Task: estimate the PBE result for PrSbTe [No. 62].
Answer: mass per unit volume 7.00 g/cc, E_compound − E_competing phases -88 meV/atom and electronic density of states at the Fermi level N(EF) 0.17 per eV per atom

Task: estimate the r²SCAN result for KNiCrF6 [No. 74].
Answer: mass per unit volume 3.35 g/cc, E_compound − E_competing phases 15 meV/atom and cohesive energy (E_coh) 4.42 eV atom⁻¹

In the lab, SrPo (Fm-3m) shows a density of 6.3 g/cm³ (halite type).
Q: What does r²SCAN+rVV10 give for rocksalt strontium polonide?
A: The mass per unit volume is 6.23 g/cc, the E_compound − E_competing phases is -368 meV/atom and the cohesive energy (E_coh) is 3.96 eV atom⁻¹.

Task: estimate the r²SCAN result for KIrCl4F2 [No. 15].
Answer: mass per unit volume 3.32 g/cc and cohesive energy (E_coh) 3.23 eV atom⁻¹

Task: estimate the PBE result for spinel MgSc2Se4 [Fd-3m].
Answer: mass per unit volume 4.03 g/cc, E_compound − E_competing phases 4 meV/atom and cohesive energy (E_coh) 4.47 eV atom⁻¹

In the lab, Na2Se2 (P63/mmc) shows a density of 3.35 g/cm³ (Li2O2 type).
Q: What does r²SCAN give for sodium diselenide (Na2Se2) [No. 194]?
A: The mass per unit volume is 3.35 g/cc, the E_compound − E_competing phases is -15 meV/atom and the cohesive energy (E_coh) is 2.80 eV atom⁻¹.

In experiments on Er2Si2O7 (C2/m), the density is 5.81 g/cm³ (type C (monoclinic), powder, X-ray density).
Q: What does PBE give for Er2Si2O7 [C2/m]?
A: The mass per unit volume is 5.81 g/cc and the E_compound − E_competing phases is -19 meV/atom.

Task: estimate the r²SCAN+rVV10 result for ordered Cs0.5Li0.5Cl [No. 129].
Answer: mass per unit volume 3.16 g/cc, E_compound − E_competing phases 3 meV/atom and cohesive energy (E_coh) 3.49 eV atom⁻¹

Q: What does PBE give for Cs2PtAs2 [No. 63]?
A: The mass per unit volume is 5.91 g/cc, the E_compound − E_competing phases is 193 meV/atom, the cohesive energy (E_coh) is 2.91 eV atom⁻¹ and the electronic density of states at the Fermi level N(EF) is 0.93 per eV per atom.

Q: What does r²SCAN+rVV10 give for Gd2OSe2 [No. 62]?
A: The mass per unit volume is 7.25 g/cc, the E_compound − E_competing phases is 7 meV/atom and the cohesive energy (E_coh) is 6.14 eV atom⁻¹.

Q: What does r²SCAN+rVV10 give for K2B2O3S [No. 1]?
A: The mass per unit volume is 2.07 g/cc and the cohesive energy (E_coh) is 5.36 eV atom⁻¹.

Q: What does r²SCAN+U give for CsFeSi2O6 [No. 1]?
A: The mass per unit volume is 3.44 g/cc and the E_compound − E_competing phases is 52 meV/atom.

Task: estimate the r²SCAN result for BaSr2Ag3P3 [P6322].
Answer: mass per unit volume 5.53 g/cc, E_compound − E_competing phases 11 meV/atom and cohesive energy (E_coh) 3.59 eV atom⁻¹

In experiments on MnO2 (P42/mnm), the density is 5.026 g/cm³ (rutile) and the cohesive energy is 4.4716 eV per atom (tetragonal, 0 K).
Task: estimate the r²SCAN+rVV10 result for beta-manganese dioxide [No. 136].
Answer: mass per unit volume 5.29 g/cc and cohesive energy (E_coh) 5.13 eV atom⁻¹

Q: What does r²SCAN give for K2PdBi2 [No. 65]?
A: The mass per unit volume is 5.98 g/cc, the E_compound − E_competing phases is 61 meV/atom, the cohesive energy (E_coh) is 2.49 eV atom⁻¹ and the electronic density of states at the Fermi level N(EF) is 0.55 per eV per atom.

Task: estimate the r²SCAN+rVV10 result for potassium tetrabromomercurate (K2HgBr4) [No. 4].
Answer: mass per unit volume 4.18 g/cc and cohesive energy (E_coh) 2.58 eV atom⁻¹